DFT results

compound, symmetry, case, theory, result
Zr3CuN, Cmcm, -, r2SCAN, volume 16.6 Å³/atom
CaLaMgSbO6, Pc, -, HSE06, magnetic moment 0.00 μB/atom
AuSb7Te16F48, P1, -, r2SCAN+rVV10, density 5.20 g/cm³; energy above competing phases 134 meV/atom; cohesive energy 3.38 eV/atom
(SeBrF₅)(SeF₆)₁₁, "P1, no. 1", -, optB86b-vdW, magnetic moment 0.00 μB/atom
Na₂ZrTe₃, "C2/m, no. 12", "(101̄) facet, atoms: as cut", r2SCAN+rVV10, semilocal ionisation energy 4.68 eV; semilocal electron affinity 3.73 eV
Cd₂Tl₅, "I4/mmm, no. 139", -, r2SCAN+rVV10, volume 26.8 Å³/atom
Bi₈NiSi₇O₂₈, "P1, no. 1", -, r2SCAN, density 6.58 g/cm³; energy above competing phases 76 meV/atom; cohesive energy 5.14 eV/atom
pre-perovskite PbTiO₃, "I4/m, no. 87", -, r2SCAN, theoretical band gap 2.64 eV